Calculated properties

| Crystal | Space group | Case | Functional | Result |
|---|---|---|---|---|
| AcInS2 | P21/m | - | HSE06 | calculated band gap 2.1 eV |
| Mg₂Zn₃S₅ | R3m | applied [11̄00]–[112̄0] shear of +1.12% | PBEsol | elastic strain energy 0.214 meV/atom; τ_shear 0.299 GPa |
| In2SSe2 | I41md | - | r2SCAN | static dielectric constant ε0 8 |
| Cd₃Mg₂SSe₄ | R3m | - | PBEsol | electron band mass 0.12 m_e |